Computed values

| compound | system | functional | remark | result |
|---|---|---|---|---|
| gaseous NbF | name: niobium monofluoride | G0W0@ωB97X-D3(BJ)//ωB97X-D3(BJ) | not checked against measurements | IE of occupied level 1, numbered from the top with degenerate levels merged 7.4 eV; IE of occupied level 2, numbered from the top with degenerate levels merged 7.4 eV; IE of occupied level 3, numbered from the top with degenerate levels merged 7.9 eV; IE of occupied level 4, numbered from the top with degenerate levels merged 14.1 eV; IE of occupied level 5, numbered from the top with degenerate levels merged 14.5 eV; IE of occupied level 6, numbered from the top with degenerate levels merged 14.7 eV |
| gaseous Pd(CO) | name: carbonylpalladium | G0W0@ωB97X-D3(BJ)//ωB97X-D3(BJ) | not checked against measurements | IE of occupied level 1, numbered from the top with degenerate levels merged 8.3 eV; IE of occupied level 2, numbered from the top with degenerate levels merged 9.0 eV; IE of occupied level 3, numbered from the top with degenerate levels merged 9.6 eV; IE of occupied level 4, numbered from the top with degenerate levels merged 15.7 eV; IE of occupied level 5, numbered from the top with degenerate levels merged 18.9 eV; IE of occupied level 6, numbered from the top with degenerate levels merged 34.8 eV |
| gaseous BCl(OEt) | name: chloro(ethoxo)boron | G0W0@ωB97X-D3(BJ)//ωB97X-D3(BJ) | not checked against measurements | IE of occupied level 1, numbered from the top with degenerate levels merged 8.5 eV; IE of occupied level 2, numbered from the top with degenerate levels merged 11.8 eV; IE of occupied level 3, numbered from the top with degenerate levels merged 12.0 eV; IE of occupied level 4, numbered from the top with degenerate levels merged 12.3 eV; IE of occupied level 5, numbered from the top with degenerate levels merged 12.8 eV; IE of occupied level 6, numbered from the top with degenerate levels merged 13.0 eV |
| gaseous SnHCl2 | name: dichlorohydridotin | G0W0@ωB97X-D3(BJ)//ωB97X-D3(BJ) | not checked against measurements | IE of occupied level 1, numbered from the top with degenerate levels merged 9.4 eV; IE of occupied level 2, numbered from the top with degenerate levels merged 11.8 eV; IE of occupied level 3, numbered from the top with degenerate levels merged 12.0 eV; IE of occupied level 4, numbered from the top with degenerate levels merged 12.2 eV; IE of occupied level 5, numbered from the top with degenerate levels merged 12.6 eV; IE of occupied level 6, numbered from the top with degenerate levels merged 13.1 eV |
| gaseous Ta(O)Me | name: methyloxotantalum | G0W0@ωB97X-D3(BJ)//ωB97X-D3(BJ) | not checked against measurements; spin-contaminated | IE of occupied level 1, numbered from the top with degenerate levels merged 7.5 eV; IE of occupied level 2, numbered from the top with degenerate levels merged 11.0 eV; IE of occupied level 3, numbered from the top with degenerate levels merged 12.1 eV; IE of occupied level 4, numbered from the top with degenerate levels merged 12.4 eV; IE of occupied level 5, numbered from the top with degenerate levels merged 14.6 eV; IE of occupied level 6, numbered from the top with degenerate levels merged 22.3 eV |
| gaseous NF2 | name: nitrogen difluoride | G0W0@ωB97X-D3(BJ)//ωB97X-D3(BJ) | not checked against measurements | IE of occupied level 1, numbered from the top with degenerate levels merged 12.2 eV; IE of occupied level 2, numbered from the top with degenerate levels merged 14.6 eV; IE of occupied level 3, numbered from the top with degenerate levels merged 15.2 eV; IE of occupied level 4, numbered from the top with degenerate levels merged 16.4 eV; IE of occupied level 5, numbered from the top with degenerate levels merged 17.4 eV; IE of occupied level 6, numbered from the top with degenerate levels merged 18.5 eV |
| gaseous MoCl2Br | name: bromodichloromolybdenum | G0W0@ωB97X-D3(BJ)//ωB97X-D3(BJ) | not checked against measurements | IE of occupied level 1, numbered from the top with degenerate levels merged 9.2 eV; IE of occupied level 2, numbered from the top with degenerate levels merged 9.3 eV; IE of occupied level 3, numbered from the top with degenerate levels merged 9.8 eV; IE of occupied level 4, numbered from the top with degenerate levels merged 11.4 eV; IE of occupied level 5, numbered from the top with degenerate levels merged 12.0 eV; IE of occupied level 6, numbered from the top with degenerate levels merged 12.3 eV |
| gaseous AsH(iPr) | name: hydrido(isopropyl)arsenic | G0W0@ωB97X-D3(BJ)//ωB97X-D3(BJ) | not checked against measurements | IE of occupied level 1, numbered from the top with degenerate levels merged 8.5 eV; IE of occupied level 2, numbered from the top with degenerate levels merged 9.6 eV; IE of occupied level 3, numbered from the top with degenerate levels merged 9.9 eV; IE of occupied level 4, numbered from the top with degenerate levels merged 11.5 eV; IE of occupied level 5, numbered from the top with degenerate levels merged 12.5 eV; IE of occupied level 6, numbered from the top with degenerate levels merged 12.7 eV |
| gaseous AuF3 | name: gold trifluoride | G0W0@ωB97X-D3(BJ)//ωB97X-D3(BJ) | not checked against measurements | IE of occupied level 1, numbered from the top with degenerate levels merged 13.0 eV; IE of occupied level 2, numbered from the top with degenerate levels merged 14.1 eV; IE of occupied level 3, numbered from the top with degenerate levels merged 14.2 eV; IE of occupied level 4, numbered from the top with degenerate levels merged 14.7 eV; IE of occupied level 5, numbered from the top with degenerate levels merged 14.9 eV; IE of occupied level 6, numbered from the top with degenerate levels merged 15.3 eV |
| gaseous GaH3(NH3) | name: amminetrihydridogallium | G0W0@ωB97X-D3(BJ)//ωB97X-D3(BJ) | - | IE of occupied level 1, numbered from the top with degenerate levels merged 10.2 eV |
| gaseous Mo(cod)(CO)3 | name: tricarbonyl(1,5-cyclooctadiene)molybdenum | G0W0@ωB97X-D3(BJ)//ωB97X-D3(BJ) | not checked against measurements | IE of occupied level 1, numbered from the top with degenerate levels merged 7.0 eV; IE of occupied level 2, numbered from the top with degenerate levels merged 7.4 eV; IE of occupied level 3, numbered from the top with degenerate levels merged 10.0 eV; IE of occupied level 4, numbered from the top with degenerate levels merged 11.9 eV; IE of occupied level 5, numbered from the top with degenerate levels merged 12.4 eV; IE of occupied level 6, numbered from the top with degenerate levels merged 13.1 eV |
| gaseous ZnMe2(SMe2) | name: (dimethyl sulfide)dimethylzinc | G0W0@ωB97X-D3(BJ)//ωB97X-D3(BJ) | - | IE of occupied level 1, numbered from the top with degenerate levels merged 8.9 eV |
| gaseous Ir(C5Me5)(cod) | name: (1,5-cyclooctadiene)(pentamethylcyclopentadienyl)iridium | G0W0@ωB97X-D3(BJ)//ωB97X-D3(BJ) | not checked against measurements | IE of occupied level 1, numbered from the top with degenerate levels merged 6.7 eV; IE of occupied level 2, numbered from the top with degenerate levels merged 7.3 eV; IE of occupied level 3, numbered from the top with degenerate levels merged 7.6 eV; IE of occupied level 4, numbered from the top with degenerate levels merged 8.1 eV; IE of occupied level 5, numbered from the top with degenerate levels merged 8.4 eV; IE of occupied level 6, numbered from the top with degenerate levels merged 9.3 eV |
| gaseous Al(iPr)Cl | name: chloro(isopropyl)aluminium | G0W0@ωB97X-D3(BJ)//ωB97X-D3(BJ) | not checked against measurements | IE of occupied level 1, numbered from the top with degenerate levels merged 7.9 eV; IE of occupied level 2, numbered from the top with degenerate levels merged 10.0 eV; IE of occupied level 3, numbered from the top with degenerate levels merged 10.7 eV; IE of occupied level 4, numbered from the top with degenerate levels merged 11.8 eV; IE of occupied level 5, numbered from the top with degenerate levels merged 12.4 eV; IE of occupied level 6, numbered from the top with degenerate levels merged 12.4 eV |
| gaseous Y(SH) | name: (sulfanyl)yttrium | G0W0@ωB97X-D3(BJ)//ωB97X-D3(BJ) | not checked against measurements | IE of occupied level 1, numbered from the top with degenerate levels merged 6.3 eV; IE of occupied level 2, numbered from the top with degenerate levels merged 9.6 eV; IE of occupied level 3, numbered from the top with degenerate levels merged 10.4 eV; IE of occupied level 4, numbered from the top with degenerate levels merged 13.6 eV; IE of occupied level 5, numbered from the top with degenerate levels merged 21.4 eV; IE of occupied level 6, numbered from the top with degenerate levels merged 33.9 eV |
| gaseous ZnCl2 | name: zinc dichloride | G0W0@ωB97X-D3(BJ)//ωB97X-D3(BJ) | - | IE of occupied level 1, numbered from the top with degenerate levels merged 11.9 eV |
| gaseous Al(NH2) | name: amidoaluminium | G0W0@ωB97X-D3(BJ)//ωB97X-D3(BJ) | - | IE of occupied level 1, numbered from the top with degenerate levels merged 8.5 eV |
| gaseous Sn(O)Me2 | name: dimethyloxotin | G0W0@ωB97X-D3(BJ)//ωB97X-D3(BJ) | - | IE of occupied level 1, numbered from the top with degenerate levels merged 8.9 eV |
| gaseous TiCp(OH)3 | name: (cyclopentadienyl)trihydroxotitanium | G0W0@ωB97X-D3(BJ)//ωB97X-D3(BJ) | not checked against measurements | IE of occupied level 1, numbered from the top with degenerate levels merged 9.2 eV; IE of occupied level 2, numbered from the top with degenerate levels merged 10.5 eV; IE of occupied level 3, numbered from the top with degenerate levels merged 11.4 eV; IE of occupied level 4, numbered from the top with degenerate levels merged 11.8 eV; IE of occupied level 5, numbered from the top with degenerate levels merged 12.0 eV; IE of occupied level 6, numbered from the top with degenerate levels merged 13.5 eV |
| gaseous Os(OH)3 | name: trihydroxoosmium | G0W0@ωB97X-D3(BJ)//ωB97X-D3(BJ) | not checked against measurements | IE of occupied level 1, numbered from the top with degenerate levels merged 7.9 eV; IE of occupied level 2, numbered from the top with degenerate levels merged 8.0 eV; IE of occupied level 3, numbered from the top with degenerate levels merged 8.4 eV; IE of occupied level 4, numbered from the top with degenerate levels merged 8.5 eV; IE of occupied level 5, numbered from the top with degenerate levels merged 9.0 eV; IE of occupied level 6, numbered from the top with degenerate levels merged 12.0 eV |
| gaseous IrS2 | name: iridium disulfide | G0W0@ωB97X-D3(BJ)//ωB97X-D3(BJ) | not checked against measurements; spin-contaminated | IE of occupied level 1, numbered from the top with degenerate levels merged 8.9 eV; IE of occupied level 2, numbered from the top with degenerate levels merged 9.1 eV; IE of occupied level 3, numbered from the top with degenerate levels merged 9.2 eV; IE of occupied level 4, numbered from the top with degenerate levels merged 9.3 eV; IE of occupied level 5, numbered from the top with degenerate levels merged 9.6 eV; IE of occupied level 6, numbered from the top with degenerate levels merged 10.1 eV |
| gaseous WOF4(AsH3) | name: (arsine)tetrafluorooxotungsten | G0W0@ωB97X-D3(BJ)//ωB97X-D3(BJ) | not checked against measurements | IE of occupied level 1, numbered from the top with degenerate levels merged 11.4 eV; IE of occupied level 2, numbered from the top with degenerate levels merged 13.5 eV; IE of occupied level 3, numbered from the top with degenerate levels merged 14.4 eV; IE of occupied level 4, numbered from the top with degenerate levels merged 14.4 eV; IE of occupied level 5, numbered from the top with degenerate levels merged 14.5 eV; IE of occupied level 6, numbered from the top with degenerate levels merged 15.2 eV |
| gaseous BMe2F | name: fluorodimethylborane | G0W0@ωB97X-D3(BJ)//ωB97X-D3(BJ) | - | IE of occupied level 1, numbered from the top with degenerate levels merged 11.5 eV; IE of occupied level 2, numbered from the top with degenerate levels merged 13.8 eV; IE of occupied level 3, numbered from the top with degenerate levels merged 14.1 eV; IE of occupied level 4, numbered from the top with degenerate levels merged 14.4 eV; IE of occupied level 5, numbered from the top with degenerate levels merged 15.2 eV; IE of occupied level 6, numbered from the top with degenerate levels merged 16.2 eV |
| gaseous ZrCl(NMe2)2 | name: chlorobis(dimethylamido)zirconium | G0W0@ωB97X-D3(BJ)//ωB97X-D3(BJ) | not checked against measurements | IE of occupied level 1, numbered from the top with degenerate levels merged 6.1 eV; IE of occupied level 2, numbered from the top with degenerate levels merged 8.6 eV; IE of occupied level 3, numbered from the top with degenerate levels merged 9.0 eV; IE of occupied level 4, numbered from the top with degenerate levels merged 10.8 eV; IE of occupied level 5, numbered from the top with degenerate levels merged 11.2 eV; IE of occupied level 6, numbered from the top with degenerate levels merged 11.3 eV |